Computed values

At the ωB97M-V/C-PCM//B3LYP-D4 with no outer waters and a literature proton hydration energy level, the loss of H⁺ from [Zn(H$_2$O)$_6$]²⁺ to form [Zn(OH)(H$_2$O)$_5$]⁺ in aqueous solution (remark: the same calculation in ωB97M-V/SMD missed its lab check) shows a pKa at 25 °C of 7.1.
According to PBE0-D3(BJ)//ωB97X-D3(BJ), the gas-phase silylation SiHCl3 + SiHCl3 → SiHCl2SiCl3 + HCl (remark: not checked against measurements) has an activation enthalpy at 298 K (from separated reactants, singlet path) of 247.7 kJ/mol.
According to harmonic transition-state theory on RPBE//rev-vdW-DF2, dissociation of adsorbed Al(CH$_3$)$_3$Cl into Al(CH$_3$)$_3$* and Cl* on Al-terminated RuAl(100) (remark: an adsorbate has partly split) has a log10 of the forward rate constant in s⁻¹ (200 °C) of 12.7, a log10 of the forward rate constant in s⁻¹ (300 °C) of 12.7 and a log10 of the forward rate constant in s⁻¹ (400 °C) of 12.7.
According to PBE0-D3(BJ) on r2SCAN+rVV10 geometries, the reaction Si-H + NH3 → Si-NH2 + H2 of one molecule with one Si-H bond in amorphous hydrogenated silicon nitride (SiN:H) with 20 atomic percent hydrogen (simulation cell Si$_{44}$N$_{62}$H$_{26}$) (cleavage of one 1.48 Å bond chosen for a low-lying transition state, the Si under attack having one H neighbor at 1.48 Å and three N at 1.72, 1.73 and 1.75 Å, the leaving H bonded to 1 Si) (remark: not checked against measurements; the glass is a bond-switching model) has an energy of the molecule beside the bond before it reacts (relative to the free gas and the empty glass) of 0.22 eV.
According to binary-encounter-Bethe (BEB) theory on Hartree-Fock orbitals with an ωB97M-V threshold, gaseous MeCpH (name: 1-methylcyclopentadiene) (remark: not checked against measurements) has a total electron-impact ionization cross section at 70 eV of 13.9 Å², a total electron-impact ionization cross section at 100 eV of 13.5 Å², a total electron-impact ionization cross section at 200 eV of 10.7 Å², a total electron-impact ionization cross section at 500 eV of 6.23 Å² and a total electron-impact ionization cross section at 1000 eV of 3.77 Å².
At the optB88-vdW//rev-vdW-DF2 level, Al(CH$_3$)$_3$* → Al(CH$_3$)$_2$* + CH$_3$* on Rh(111) with 7.0 CH$_3$/nm² preadsorbed (surface cell area 1.01 nm²) (remark: the same calculation in rev-vdW-DF2 missed its lab check on clean surfaces' barriers; the saddle has no imaginary mode on a rigid slab; the saddle is mainly another motion than the bond's breaking; it binds differently on the clean surface) shows an energy of the transition state less that on the clean surface, both relative to the gas of 2.14 eV.
At the RPBE//r2SCAN+rVV10 level, the reaction Hf(OCH3)2* + F* + CH3OH(g) → Hf(OCH3)3* + HF(g) at a top Hf atom (originally bonded to 5 F and 1 O) on amorphous HfO2 with 6.7 F per nm² (1.19 nm² cell) (remark: not checked against measurements; one patch of a glass that a learned potential made; the surface is metastable, as it has a lower form) shows a reaction energy of the ligand's uptake of 0.27 eV.
According to RPBE//rev-vdW-DF2, the reaction Ru(chd)(CO)3* → Ru(CO)3* + chd* on Ru(0001) precovered with 7.5 NH per nm² (1.59 nm² cell, chd: 1,3-cyclohexadiene) (remark: only an estimate, as no saddle converged; the clean surface's value is doubtful) has an energy of the transition state less that on the clean surface, both relative to the gas of 0.33 eV.
At the r2SCAN with half a core hole level, an O atom (neighbours Zn at 1.95 Å (which has 4 O), In at 2.04 Å (5 O), In at 2.10 Å (6 O)) in non-crystalline In–Ga–Zn oxide with [In]:[Ga]:[Zn] = 1:1:4 (melt-quench model no. 2, without defects, 1 eV smearing, energy calibration from the experimental ZnO peak position) (remark: such values missed their lab check; a learned potential made the glass) shows an onset of the O K-edge absorption (where the cross-section reaches 0.25 Mb) of 530.86 eV, a centroid of the O K-edge absorption (over 528 to 548 eV) of 538.78 eV, a peak energy of the O K-edge absorption (1st of 4 peaks) of 532.8 eV, a peak energy of the O K-edge absorption (2nd of 4 peaks) of 534.3 eV, a peak energy of the O K-edge absorption (3rd of 4 peaks) of 537.6 eV and a peak energy of the O K-edge absorption (4th of 4 peaks) of 541.5 eV.
According to a mean-field microkinetic model on optB88-vdW//rev-vdW-DF2 (worse than guessing on published processes), the MoOCl$_4$/H$_2$O thermal ALD process for Mo on Mo(111) (doses: 10 Pa for 2 s then 100 Pa for 10 s, with 5 s purges) (remark: this model missed its lab check; saturation is unsure, as dense layers rebuild the surface; no growth of Mo, with solid MoO2 favoured; that may be false, as this functional puts deposition too far uphill) has a net Mo growth per cycle (200 °C) of 0.00 atoms/nm², a net Mo growth per cycle (300 °C) of 0.00 atoms/nm² and a net Mo growth per cycle (400 °C) of 0.00 atoms/nm².
At the rev-vdW-DF2 with HSE06 band edges level, a Si$_\text{Ti}$ center in tetragonal BaTiO$_3$ (using elemental reference phases for the atomic chemical potentials) (remark: the perfect host is probably unstable at 0 K; not checked against measurements) shows a formation energy with Fermi level in mid gap of 2.44 eV and a most stable charge with Fermi level in mid gap of 0.00 e.
According to RPBE//rev-vdW-DF2, the reaction CHOH* → HCO* + H* on Ru/Si-terminated CsCl-type RuSi(110) (remark: not checked against measurements) has a reaction energy (each species adsorbed separately) of -0.03 eV.
According to HSE06 ΔSCF on r2SCAN geometries, an O atom (neighbours Ga at 1.88 Å (which has 4 O), Zn at 1.94 Å (4 O), In at 2.22 Å (5 O), In at 2.52 Å (6 O); 2.63 Å from the defect) at an O vacancy holding one H (charge +1; as H on metal; the missing O was bonded to 2 In, 1 Ga and 1 Zn; nearest metals Ga at 2.0 Å, Zn at 2.2 Å, In at 2.4 Å, In at 2.6 Å and In at 2.8 Å) in non-crystalline In–Ga–Zn oxide with [In]:[Ga]:[Zn] = 4:1:1 (remark: not checked against measurements; a learned potential made the glass; without the cell's charged background, about 0.2 eV higher per unit of positive charge) has a core-level O 1s binding-energy shift (relative to its element's mean in the defect-free film) of 0.90 eV.
At the HSE06 hybrid DFT level, a near-interface H interstitial at coherently strained Al$_{0.25}$Ga$_{0.75}$N on GaN(0001) (5.2 Å into the Al0.25Ga0.75N from interface 2, the N face, (000-1), of GaN against Al0.25Ga0.75N, bonded to 1 Ga + 1 N at charge +1, bonded to 3 Ga at charge -1) (remark: one site in one model) shows a net spin moment (charge state -1) of 0.00 μB, a length of the H atom's shortest bond, to Ga (charge state -1) of 1.83 Å and an intrinsic atomic orbital (IAO) charge of the H atom (charge state -1) of -0.25 e.
At the RPBE-D3//r2SCAN+rVV10 level, HBr adsorbed on a free monolayer of MoS2, with one top S in 16 missing (coverage 0.72 per nm², intact) (remark: not checked against measurements) shows an adsorption energy (negative if bound) of -0.35 eV.
At the rev-vdW-DF2 level, an ordered monolayer of the carboxylic acid C13H26O2 (R-COOH → RCOO* + ½ H2, R = dodecyl) on pristine Cu(100) (grafting density 4.51 molecules/nm², 2 per simulation cell) (remark: this kind of calculation missed its lab check; such tilts were far too large) shows a mean tilt of the tails from the surface normal of 35 degrees.
At the transition-state theory on r2SCAN+rVV10 level, the reaction C4H9S* → C4H9* + S* at a full inhibitor layer of butanethiol (bound by BuSH → C4H9S* + ½ H2; 6.1 per nm²) on bare Co(0001) surface (1.47 nm² supercell) (remark: this method missed its lab check on layers' densities and losses; other bonds change too; the product can fall back, so it assumes a further step that takes 1 s; the products may lie far above their lowest places) shows a log10 of the net rate per site in s⁻¹, ignoring competing reactions (150 °C) of -10.5, a log10 of the net rate per site in s⁻¹, ignoring competing reactions (250 °C) of -8.5, a log10 of the net rate per site in s⁻¹, ignoring competing reactions (350 °C) of -7.1 and a log10 of the net rate per site in s⁻¹, ignoring competing reactions (450 °C) of -6.1.
At the transition-state theory on HSE06-D3(BJ)//r2SCAN+rVV10 level, the reaction O-[C2H6ClSi]* + MoO2Cl2 → O-MoOCl2(O[C2H6ClSi])* at a full inhibitor layer of dichlorodimethylsilane (bound by SiMe2Cl2 + H* → SiC2H6Cl* + HCl; 2.8 per nm²) on OH-terminated amorphous SiO$_2$ (4.1 OH nm⁻²) (in-plane cell area 1.45 nm², pressure of the gas 10 Pa) (remark: not checked against measurements; one patch of a glass that a learned potential made; the product can fall back, so it assumes a further step that takes 1 s; the slab has a lower form; with estimated vibrations) shows a log10 of the net rate per site in s⁻¹, ignoring competing reactions (250 °C) of -12.4, a log10 of the net rate per site in s⁻¹, ignoring competing reactions (400 °C) of -10.8 and a log10 of the net rate per site in s⁻¹, ignoring competing reactions (550 °C) of -11.3.
At the DFT (PBEsol) level, interstitial Al in Al2Ti (Cmmm) (with the a axis shorter than b) (remark: the same calculation in r2SCAN missed its lab check on diffusion in compounds) shows a migration barrier (along a) of 0.06 eV, an activation energy of diffusion, formation plus migration (along a, stoichiometric crystal at 300 °C) of 3.97 eV, a migration barrier (along b) of 1.73 eV, an activation energy of diffusion, formation plus migration (along b, stoichiometric crystal at 300 °C) of 5.65 eV, a migration barrier (along c) of 0.06 eV and an activation energy of diffusion, formation plus migration (along c, stoichiometric crystal at 300 °C) of 3.97 eV.
According to HSE06 on r2SCAN geometries, an O atom (neighbours Zn at 2.04 Å (which has 4 O), In at 2.13 Å (4 O), In at 2.22 Å (6 O), In at 2.31 Å (6 O); 2.98 Å from the defect) at an O vacancy (charge +1; the missing O was bonded to 4 In; nearest metals In at 1.9 Å, In at 2.1 Å, In at 2.5 Å, Zn at 2.9 Å and In at 2.9 Å) in non-crystalline In-Zn oxide of metal composition In:Zn = 1:2 (remark: not checked against measurements; a learned potential made the glass; it may ionize in a larger cell; this form is never the stable one in HSE06) has an isotropic ¹⁷O hyperfine coupling of -67.2 MHz, a principal ¹⁷O hyperfine value (smallest in size) of -53.5 MHz, a principal ¹⁷O hyperfine value (middle in size) of -54.2 MHz and a principal ¹⁷O hyperfine value (largest in size) of -93.9 MHz.
At the CCSD(T)//PBE0-D3(BJ) level, the gas-phase reaction P(OMe)3 → PH(OMe)2 + HCHO (remark: not checked against measurements) shows an activation enthalpy at 298 K (one step) of 277.0 kJ/mol.
According to transition-state theory on ωB97M-V//r2SCAN+rVV10, the reaction Si(nPr)Cl3 → Si(nPr)Cl2* + Cl* (Si(nPr)Cl3 = trichloro(propyl)silane) on amorphous Al2O3 with 7.2 OH per nm² (1.11 nm² cell, gas at 10 Pa) (remark: r2SCAN+rVV10 missed its lab check on sticking probabilities; includes a surface proton's move; one patch of a glass that a learned potential made; the slab has a lower form; with estimated vibrations) has a log10 of the rate constant of the reaction from the adsorbed state in s⁻¹ (250 °C) of 3.2.
At the DD-PBE0 level, Cl_i in a-In-Zn-O (In:Zn = 1:3) (at a site where it rests at charge -1 as a chloride ion, with Cl bonded to Zn at 2.26 Å, Zn at 2.62 Å, Zn at 2.79 Å, In at 2.83 Å, Fermi level at the conduction band minimum, against ½Cl2) (remark: a learned potential made the glass; not checked against measurements; one site in one model; includes a lasting rearrangement of the glass) shows a formation energy (charge -1) of -0.41 eV.
According to DFT (PBEsol), S at the coincidence interface between Cu(111) and bcc Ta(110) (solute coverage 1 atom per 0.78 nm², 14:10 coincidence cell, 10.2° rotation, Ta strained 3.1% and -2.7%) (remark: the same calculation in r2SCAN missed its lab check; an idealized interface, with no sites tried inside the Ta; the conductor would break within itself first) has a Rice-Wang change in the work of separation per solute atom (negative if embrittling) (solute on the Cu fracture surface) of -0.46 eV.
At the r2SCAN meta-GGA level, an O atom (bonded to 2 In, 1 Ga and 1 Zn; 3.53 Å from the defect) at an O vacancy holding one H (charge -1; as H on metal; the missing O was bonded to 1 In and 3 Zn; nearest metals In at 1.6 Å, In at 1.8 Å, Zn at 2.0 Å, Zn at 3.6 Å and In at 3.9 Å) in amorphous InGaZnO$_4$ generated with a cooling rate of 270 K/ps (remark: such values missed their lab check; a learned potential made the glass; metals trap two of the electrons, and in HSE06 such forms are almost never as stable as charge +1; includes a lasting rearrangement of the glass) shows a quadrupole coupling C_Q of ¹⁷O of -3.69 MHz and a field-gradient asymmetry η of 0.40.
At the optB88-vdW//rev-vdW-DF2 level, the reaction Ir(acac)3(g) + 11/6 (CH3)3CNH2(g) → Ir(s) + 6 CH3C(CH2)OH(g) + 5/6 CH3CCH(g) + 11/6 HCN(g) (acac: acetylacetonate) (remark: this method missed its lab check, putting depositions too far uphill) shows an electronic reaction energy of 8.07 eV, a reaction free energy with each gas at 1 bar (200 °C) of 2.55 eV, a reaction free energy with each gas at 1 bar (300 °C) of 1.51 eV and a reaction free energy with each gas at 1 bar (400 °C) of 0.48 eV.
According to LC-ωPBE-D3(BJ)/SMD//B3LYP-D4, the aqueous cleavage of the P-O bond of PO(OH)2-OSi(OH)3 (a cluster model of phosphosilicate glass) by water (helped by H3PO4) (3 additional explicit water molecules, 1 M etchant, associative mechanism) (remark: this method missed its lab check; the change with temperature is unreliable) has a log10 of the Eyring rate per bond in s⁻¹ (80 °C, 1 mol/L of etchant) of -3.5 and a log10 of the Eyring rate per bond in s⁻¹ (160 °C, 1 mol/L of etchant) of -2.7.
At the RPBE//rev-vdW-DF2 level, the reaction Ti(N(CH3)2)3* → Ti(N(CH3)2)2* + N(CH3)2* on Al-terminated γ-TiAl(110) (remark: this method puts whole depositions too far uphill; may include the slab's own magnetism) shows a reaction energy (each species adsorbed separately) of -0.04 eV.
At the DD-RSH-CAM level, a Ca$_\text{Sn}$ center in tetragonal rutile SnO$_2$ (remark: the carriers may be the host's own; a charge may not be stable) shows a highest stable charge of 1 e.
According to HSE06 (partly with r2SCAN force constants) + T-matrix and Boltzmann transport, a P$_\text{Al}$ center in AlSb (N$_{defect}$ = 1E+20 cm-3, zero defect charge) (remark: the same calculation in r2SCAN missed its lab check; from a small supercell, whose images affect the defect strongly) has a mean phonon-defect scattering rate from the mass change alone (0.5 THz) of 6.8e-05 ns⁻¹, a mean phonon-defect scattering rate from the mass change alone (1 THz) of 0.0014 ns⁻¹, a mean phonon-defect scattering rate from the mass change alone (1.5 THz) of 0.013 ns⁻¹, a mean phonon-defect scattering rate from the mass change alone (2 THz) of 0.076 ns⁻¹ and a mean phonon-defect scattering rate from the mass change alone (3 THz) of 0.091 ns⁻¹.
According to rev-vdW-DF2, PO on the mixed aluminum/iridium-terminated IrAl (110) surface has a shortest bond from adsorbate O to surface Al of 1.84 Å, a shortest bond from adsorbate P to surface Ir of 2.32 Å, a shortest bond from adsorbate P to surface Al of 2.54 Å and a O-P bond length within the adsorbate of 1.60 Å.
At the PBE0-D3(BJ) level, the gas-phase reaction [Y(NHMe)3]2 → 2 Y(NHMe)3 (remark: not checked against measurements) shows a dissociation enthalpy at 298 K of 245.2 kJ/mol and a reaction entropy at 298 K and 1 bar of 182 J/(mol K).